Computed values

orthorhombic Sc4GaSnO (Cmcm, #63)
functional: r²SCAN
Sc spin moment magnitude (with SOC): 0.13 Bohr magnetons
net spin magnetic moment including spin–orbit interaction: 0.99 μB per formula unit

KTl2VF6 (P21/c)
functional: r2SCAN+U
V spin moment magnitude (with SOC): 1.53 Bohr magnetons
net spin magnetic moment including spin–orbit interaction: 2.00 μB per formula unit

rhombohedral BaIr2Zn (R3m, #160)
functional: r²SCAN
Ir spin moment magnitude (with SOC): 0.34 Bohr magnetons
net spin magnetic moment including spin–orbit interaction: 0.65 μB per formula unit

monoclinic Fe2Pd4Au3 (C2/m, #12)
functional: r²SCAN
Fe spin moment magnitude (with SOC): 3.40 Bohr magnetons
Pd spin moment magnitude (with SOC): 0.21 Bohr magnetons
net spin magnetic moment including spin–orbit interaction: 7.44 μB per formula unit

monoclinic VSbSe (C2/m, #12)
functional: r2SCAN+rVV10
V spin moment magnitude (with SOC): 1.49 Bohr magnetons

rhombohedral Tl2MnSnF6 (R-3, #148)
functional: r2SCAN+U
Mn spin moment magnitude (with SOC): 4.25 Bohr magnetons

monoclinic Rb2TlNpBr6 (P21/c, #14)
functional: r2SCAN+rVV10
Np spin moment magnitude (with SOC): 3.62 Bohr magnetons
net spin magnetic moment including spin–orbit interaction: 3.88 μB per formula unit

monoclinic K7Fe4Te8 (Cc, #9)
functional: r2SCAN+rVV10
Fe spin moment magnitude (with SOC): 3.23 Bohr magnetons
net spin magnetic moment including spin–orbit interaction: 7.00 μB per formula unit

monoclinic SrFe4Cm3O12 (Pm, #6)
functional: r2SCAN+U
Fe spin moment magnitude (with SOC): 3.82 Bohr magnetons
absolute local spin moment on curium including SOC: 6.20 Bohr magnetons
net spin magnetic moment including spin–orbit interaction: 6.76 μB per formula unit

tetragonal KNaCmTaO5 (P4/nmm, #129)
functional: r²SCAN
absolute local spin moment on curium including SOC: 6.34 Bohr magnetons

tetragonal Ir2NiGa (P4/mmm, #123)
functional: r²SCAN
Ni spin moment magnitude (with SOC): 0.88 Bohr magnetons

triclinic Co2Fe3P6TeO24 (P1, #1)
functional: r2SCAN+U
Co spin moment magnitude (with SOC): 2.67 Bohr magnetons
Fe spin moment magnitude (with SOC): 4.02 Bohr magnetons
net spin magnetic moment including spin–orbit interaction: 2.00 μB per formula unit

Fe3Pt (Fm-3m)
functional: r²SCAN
Pt spin moment magnitude (with SOC): 0.61 Bohr magnetons
net spin magnetic moment including spin–orbit interaction: 9.39 μB per formula unit

monoclinic MnPt3Zn (C2/c, #15)
functional: r²SCAN
Mn spin moment magnitude (with SOC): 3.94 Bohr magnetons

trigonal RbPbNpCl6 (P-31c, #163)
functional: r2SCAN+rVV10
Np spin moment magnitude (with SOC): 3.55 Bohr magnetons
net spin magnetic moment including spin–orbit interaction: 3.87 μB per formula unit

K3Tl3OsO8 (C2/m)
functional: r²SCAN
Os spin moment magnitude (with SOC): 0.86 Bohr magnetons